First-principles data

crystal  space group  system  method  remark  result  experimental value
Zr2NbMo5  C2/m  -  optB86b-vdW  -  DOS within ~0.2 eV of EF 0.895 states/eV per atom  -
RhPt₂NiAl₄  Cmmm  -  DFT (PBEsol)  -  DOS within ~0.2 eV of EF 0.408 states/eV per atom  -
ZrCuGa₂  P4/mmm  at 1.5 GPa  SG4  -  DOS within ~0.2 eV of EF 0.346 states/eV per atom; avg. Fermi velocity vF 6.071 10⁵ m/s  -
ZrCr₂Mn  F4̄3m  -  BEEF-vdW  -  DOS within ~0.2 eV of EF 0.800 states/eV per atom; avg. Fermi velocity vF 3.602 10⁵ m/s; arithmetic mean of the Voigt and Reuss shear moduli 64.47 GPa; E_Hill 173.6 GPa; elastic modulus C11 352.2 GPa; elastic modulus C12 105.5 GPa  -
TaWMo2  Cmmm  -  optB88-vdW  -  DOS within ~0.2 eV of EF 0.444 states/eV per atom; avg. Fermi velocity vF 7.382 10⁵ m/s  -
GaAlNAs  R3m  +3.6% shear strain between [0001] and [11-20]  DFT (r2SCAN)  -  DOS within ~0.2 eV of EF 0.100 states/eV per atom; isotropically averaged Drude plasma energy 1.801 eV; direction-averaged resistivity scaling figure of merit (ρ0λ) 71.81 10⁻¹⁶ Ω m²; strain energy 3.206 meV atom⁻¹; shear stress component 1.762 GPa  -
TbMn₂B₂  I4/mmm  -  PBEsol+SOC  not the ground state  DOS within ~0.2 eV of EF 2.013 states/eV per atom; largest on-site spin moment 5.844 μ_B; maximum absolute site-resolved orbital moment m_orb 1.284 μ_B  -
TiCu₄ZnAl₂  P4/mmm  -  DFT (PBEsol)  -  DOS within ~0.2 eV of EF 0.397 states/eV per atom; arithmetic mean of the Voigt and Reuss shear moduli 57.33 GPa; E_Hill 151.1 GPa; elastic modulus C11 232.5 GPa; elastic modulus C12 58.71 GPa; elastic modulus C13 124.7 GPa  -
Be₂Pb₃S₃Se₂  R3̄m  -  HISS  -  DOS within ~0.2 eV of EF 0.044 states/eV per atom  -
CrMn₂Ga  Fm3̄m  -1.2% biaxial strain in the (001) plane  DFT (r2SCAN)  doubtful: the run may have ended in a false, metastable or unconverged electronic or spin state  DOS within ~0.2 eV of EF 0.843 states/eV per atom; avg. Fermi velocity vF 3.884 10⁵ m/s; electron spin polarization in an energy window around EF -35.74 %; largest on-site spin moment 3.940 μ_B; strain energy -2.404 meV atom⁻¹; mean in-plane normal stress in the tension-positive convention 1.264 GPa  -
IrNi₂MgB  P4/mmm  -  hybrid DFT (HSE06)  -  DOS within ~0.2 eV of EF 0.113 states/eV per atom; arithmetic mean of the Voigt and Reuss shear moduli 91.32 GPa; E_Hill 235.7 GPa; elastic modulus C11 336.2 GPa; elastic modulus C12 79.21 GPa; elastic modulus C13 95.39 GPa  -
InAlP₂  Pmmn  -  DFT-LDA  -  DOS within ~0.2 eV of EF 0.466 states/eV per atom  -
D022 TaNi₃  -  -  DFT (r2SCAN)  -  DOS within ~0.2 eV of EF 0.363 states/eV per atom; avg. Fermi velocity vF 4.522 10⁵ m/s; isotropically averaged Drude plasma energy 4.353 eV; in-plane Drude plasma frequency 4.493 eV; ħω_p,c 4.058 eV; direction-averaged resistivity scaling figure of merit (ρ0λ) 13.31 10⁻¹⁶ Ω m²  -
In₇Zn₂  P3̄1m  -  vdW-DF-C09  doubtful  DOS within ~0.2 eV of EF 0.350 states/eV per atom  -
InAgAs₂  P2/m  -  DFT (r2SCAN)  -  DOS within ~0.2 eV of EF 0.384 states/eV per atom; isotropically averaged Drude plasma energy 5.968 eV; direction-averaged resistivity scaling figure of merit (ρ0λ) 13.13 10⁻¹⁶ Ω m²  -
L12 VIr₃  -  -  DFT-LDA  -  DOS within ~0.2 eV of EF 0.578 states/eV per atom; avg. Fermi velocity vF 4.681 10⁵ m/s; ΔE relative to P63/mmc 26.92 meV atom⁻¹  -
Si₄CGe₃  Amm2  at 9 GPa  DFT-LDA  -  DOS within ~0.2 eV of EF 0.076 states/eV per atom  -
EuGe2-type BaSi₂  -  -  DFT (r2SCAN)  -  DOS within ~0.2 eV of EF 0.279 states/eV per atom; avg. Fermi velocity vF 5.681 10⁵ m/s; isotropically averaged Drude plasma energy 3.393 eV; in-plane Drude plasma frequency 3.615 eV; ħω_p,c 2.899 eV; direction-averaged resistivity scaling figure of merit (ρ0λ) 28.00 10⁻¹⁶ Ω m²  -
PdRuGe  P63/mmc  -  DFT (PBEsol)  -  DOS within ~0.2 eV of EF 0.772 states/eV per atom; isotropically averaged Drude plasma energy 4.015 eV; ħω_p,c 4.373 eV; direction-averaged resistivity scaling figure of merit (ρ0λ) 11.30 10⁻¹⁶ Ω m²; (ρλ)_ab 14.34 10⁻¹⁶ Ω m²; ρλ along the c-axis 7.939 10⁻¹⁶ Ω m²  -
La₄Mg₃Ga  R3̄m  -  HSEsol  -  DOS within ~0.2 eV of EF 0.848 states/eV per atom  -
Cu₂IrHg  P4/mmm  -  HSE03  -  DOS within ~0.2 eV of EF 0.461 states/eV per atom; avg. Fermi velocity vF 4.930 10⁵ m/s  -
TiSnS₃Se  Pm  at 4 GPa  r²SCAN+D3(BJ)  -  DOS within ~0.2 eV of EF 0.148 states/eV per atom  -
YRhBC  P4/nmm  -  SOGGA11  -  DOS within ~0.2 eV of EF 0.419 states/eV per atom  -
Zr₄N  Cmmm  -  SCAN+rVV10  -  DOS within ~0.2 eV of EF 0.615 states/eV per atom  -
cubic antiperovskite Mn₃CuN  -  -  r²SCAN+rVV10  not the ground state  DOS within ~0.2 eV of EF 0.284 states/eV per atom; electron spin polarization in an energy window around EF -6.00 %; largest on-site spin moment 3.328 μ_B  Mn3CuN (tetragonal, P4/mmm): ordered moment = 2.85 μB (for Mn, Mn I and II sites, approximate)
Sc₃As₂S  P3̄m1  -  DFT (PBEsol)  -  DOS within ~0.2 eV of EF 0.297 states/eV per atom  -
TiTaZrAl₅  P4/mmm  -  r²SCAN+rVV10  -  DOS within ~0.2 eV of EF 0.379 states/eV per atom  -
MoSi  Cmcm  -  HSE12  -  DOS within ~0.2 eV of EF 0.211 states/eV per atom; avg. Fermi velocity vF 4.655 10⁵ m/s  -
2H-VS₂  P6₃/mmc  -  r²SCAN+D3(BJ)  -  DOS within ~0.2 eV of EF 0.165 states/eV per atom; electron spin polarization in an energy window around EF -54.95 %; largest on-site spin moment 0.952 μ_B  -
Ba₂Zn₂SnAs  P6̄m2  on the lattice of Ba2Au2SnAs  hybrid DFT (HSE06)  -  DOS within ~0.2 eV of EF 0.589 states/eV per atom  -
MgTa2Zr  P4mm  -  LAK  -  DOS within ~0.2 eV of EF 0.923 states/eV per atom  -
In2B2N3As  Pmm2  -  DFT (r2SCAN)  -  DOS within ~0.2 eV of EF 0.238 states/eV per atom  -